Within DFT (r2SCAN), a dilute solid solution of arsenic in MnCo3Si4 (R3) is found to have a heat of solution of As of 1.13 eV, a heat of solution of As at saturation of 1.57 eV, a change of volume by one atom of As of 3.6 Å³ and an excess of the heat at saturation over that from the element of 0.43 eV.
A dilute solid solution of arsenic in FeCo3B4 (Pm) was studied in DFT (r2SCAN), where its heat of solution of As equals 3.15 eV, its heat of solution of As at saturation equals 3.45 eV and its change of volume by one atom of As equals 10.6 Å³.
A dilute As solute in C49 HfSi2 (Cmcm) was studied in DFT (r2SCAN), where its heat of solution of As equals 0.27 eV, its heat of solution of As at saturation equals 0.86 eV and its change of volume by one atom of As equals 3.7 Å³.
A dilute solid solution of arsenic in MgZr3N4 (I4/mmm) was studied in DFT (r2SCAN), where its heat of solution of As equals 1.94 eV, its heat of solution of As at saturation equals 3.36 eV and its change of volume by one atom of As equals 15.9 Å³.